Calculated properties

Fe2Co in P-3m1, (10-10) surface, 3.4 Å film by r²SCAN (remark: doubtful) → density of states within about 0.2 eV of the Fermi level 0.714 states/eV per atom, spin polarisation near the Fermi level -58.48 %, largest spin moment on one atom 3.142 μB
Au₈SnZn₂(1 0 0) in C2/m, film thickness 21.2 Å by r2SCAN+SOC → density of states within about 0.2 eV of the Fermi level 0.272 states/eV per atom
CoNbRu in P6₃/mmc by HSE → density of states within about 0.2 eV of the Fermi level 0.489 states/eV per atom
GaNiV(112̄0) in P6₃/mmc, film thickness 8.2 Å by HSE03 → density of states within about 0.2 eV of the Fermi level 0.492 states/eV per atom
Nb₃Sn₂V₄(112̄0) in P3̄m1, film thickness 9.0 Å by HSE → density of states within about 0.2 eV of the Fermi level 0.577 states/eV per atom
InMgSc₃ in Cmcm by vdW-DF-cx → density of states within about 0.2 eV of the Fermi level 1.232 states/eV per atom
RuNi4Al5 in P4/mmm by GGA-PBEsol → density of states within about 0.2 eV of the Fermi level 0.464 states/eV per atom
Mg₃Pd, film, in (112̄0) orientation,, roughly 12 angstroms thick by HSE (remark: doubtful) → density of states within about 0.2 eV of the Fermi level 0.453 states/eV per atom
Mo₂V(0 0 1) in I4/mmm, film thickness 13.8 Å by GGA-PBEsol → density of states within about 0.2 eV of the Fermi level 1.103 states/eV per atom
Cu₂Pt₃(101̄0) in P3̄m1, film thickness 7.0 Å by LDA → density of states within about 0.2 eV of the Fermi level 1.025 states/eV per atom
NbPt6Ni2 in C2/m, (100) surface, 16.5 Å film by GGA-PBEsol → density of states within about 0.2 eV of the Fermi level 0.939 states/eV per atom
C₃Nb₂Ti(0 1 0) in C2/m, film thickness 4.7 Å by HSE → density of states within about 0.2 eV of the Fermi level 0.253 states/eV per atom
Au₂Pd₆Zr(1 0 0) in C2/m, film thickness 8.4 Å by r²SCAN → density of states within about 0.2 eV of the Fermi level 0.522 states/eV per atom
Nb₄PdTa₅(1 0 1) in P4/mmm, film thickness 12.8 Å by r²SCAN → density of states within about 0.2 eV of the Fermi level 0.946 states/eV per atom
Ni₆RhZr₂(0 0 1) in C2/m, film thickness 12.0 Å by r²SCAN → density of states within about 0.2 eV of the Fermi level 1.151 states/eV per atom
K3WS4 in I-43m, (001) surface, 7.6 Å film by WC (remark: doubtful) → density of states within about 0.2 eV of the Fermi level 0.685 states/eV per atom
HfInPd₂, film, in (110) orientation,, thickness of about 10 Å, with substitution of the outermost In by Mg by HSE → density of states within about 0.2 eV of the Fermi level 0.446 states/eV per atom
Rh₂W(0 1 0) in Pnma, film thickness 8.7 Å by WC → density of states within about 0.2 eV of the Fermi level 0.980 states/eV per atom
Al₅IrRh₄ in P4/mmm by HSE03 → density of states within about 0.2 eV of the Fermi level 0.173 states/eV per atom
Au₅Ga₂Zn₂, film, in (001) orientation,, ca. 10 Å thick, in the ordered crystal's own setting by HSE (remark: doubtful) → density of states within about 0.2 eV of the Fermi level 0.206 states/eV per atom
HfNb₂P(0 1 0) in Cmcm, film thickness 4.9 Å by r²SCAN (remark: doubtful) → density of states within about 0.2 eV of the Fermi level 1.075 states/eV per atom
Nb₅Sn in Cmmm by GGA-PBEsol → density of states within about 0.2 eV of the Fermi level 0.869 states/eV per atom, shear modulus (Hill average) 53.79 GPa, Young's modulus (Hill average) 146.4 GPa, Poisson's ratio (Hill average) 0.361, longitudinal speed of sound in a polycrystal 5.248 km/s, transverse speed of sound in a polycrystal 2.451 km/s
O₃VZn(0 0 1) in Pnma, film thickness 10.1 Å by AM05 → density of states within about 0.2 eV of the Fermi level 0.344 states/eV per atom, spin polarisation near the Fermi level 97.74 %, largest spin moment on one atom 1.333 μB
CaRhSb2 in P4/nmm, (100) surface, 10.8 Å film by BLYP (remark: doubtful) → density of states within about 0.2 eV of the Fermi level 0.555 states/eV per atom
YbPtGe in Pnma, (001) surface, 7.4 Å film by TM → density of states within about 0.2 eV of the Fermi level 0.760 states/eV per atom
S₂Sc₅(0 0 1) in C2/c, film thickness 9.3 Å by r2SCAN+D3(BJ)-ATM → density of states within about 0.2 eV of the Fermi level 1.195 states/eV per atom
CoNi₂Zn(1 0 0) in I4/mmm, film thickness 5.3 Å by r²SCAN → density of states within about 0.2 eV of the Fermi level 0.716 states/eV per atom, spin polarisation near the Fermi level -47.45 %, largest spin moment on one atom 2.120 μB
AlMoNiTa(1 1 0) in F4̄3m, film thickness 6.5 Å by r²SCAN → density of states within about 0.2 eV of the Fermi level 0.969 states/eV per atom
C₄NbSi₂W(112̄0) in P3m1, film thickness 7.8 Å by HSE → density of states within about 0.2 eV of the Fermi level 0.176 states/eV per atom
CoY₃(0 0 1) in Pnma, film thickness 9.3 Å by r²SCAN → density of states within about 0.2 eV of the Fermi level 1.241 states/eV per atom
O₄TaTi, film, in (010) orientation,, slab thickness of about 11 Å, indexed in the ordered cell, O atoms nearest the surface replaced with Se by GGA-PBEsol → density of states within about 0.2 eV of the Fermi level 0.379 states/eV per atom, spin polarisation near the Fermi level 72.83 %, largest spin moment on one atom 0.578 μB
BaCd(1 1 0) in Pm3̄m, film thickness 8.8 Å by GGA-PBEsol → density of states within about 0.2 eV of the Fermi level 0.954 states/eV per atom